Q: What does harmonic transition-state theory on optB88-vdW//rev-vdW-DF2 give for the reaction CF* → C* + F* on Ru(0001) (remark: the same calculation in rev-vdW-DF2 missed its lab check on barriers)?
A: The log10(k$_{1}$/s⁻¹), forward step, T = 200 °C is 3.1, the log10(k$_{1}$/s⁻¹), forward step, T = 300 °C is 4.8, the log10(k$_{1}$/s⁻¹), forward step, T = 400 °C is 6.0 and the log₁₀(k_−1/s⁻¹), reverse step, per site with θ = 1 for each reacting adsorbate, T = 300 °C is 1.2.

Q: What does harmonic transition-state theory on rev-vdW-DF2 give for the dissociation of adsorbed CH$_{3}$NCH$_{2}$ into adsorbed CH$_{3}$NCH and H on Mo(111) (remark: this method missed its lab check on barriers)?
A: The log10(k$_{1}$/s⁻¹), forward step, T = 200 °C is 9.1, the log10(k$_{1}$/s⁻¹), forward step, T = 300 °C is 9.9, the log10(k$_{1}$/s⁻¹), forward step, T = 400 °C is 10.4, the log₁₀(k_−1/s⁻¹), reverse step, per site with θ = 1 for each reacting adsorbate, T = 300 °C is 6.8 and the log10 of the fraction of gas-phase collisions with the surface that lead to reaction at 300 °C is 0.0.

Q: What does harmonic transition-state theory on rev-vdW-DF2 give for the reaction IrO(MeCp)* → IrO* + (MeCp)* on Ir(111) (remark: this method missed its lab check on barriers; the path may rise further; only an estimate, as no saddle converged)?
A: The log10(k$_{1}$/s⁻¹), forward step, T = 200 °C is 2.8, the log10(k$_{1}$/s⁻¹), forward step, T = 300 °C is 4.9, the log10(k$_{1}$/s⁻¹), forward step, T = 400 °C is 6.3 and the log₁₀(k_−1/s⁻¹), reverse step, per site with θ = 1 for each reacting adsorbate, T = 300 °C is -0.3.

Task: estimate the harmonic transition-state theory on rev-vdW-DF2 result for dissociation of adsorbed HF into F* and H* on Rh(111) at a F precoverage of 13.9 nm⁻² (1.01 nm² cell) (remark: this method missed its lab check on clean surfaces' barriers; an adsorbed state may be short-lived; the reactant is unbound in this method, so this means little).
Answer: log10(k$_{1}$/s⁻¹), forward step, T = 200 °C -9.0, log10(k$_{1}$/s⁻¹), forward step, T = 300 °C -5.2 and log10(k$_{1}$/s⁻¹), forward step, T = 400 °C -2.5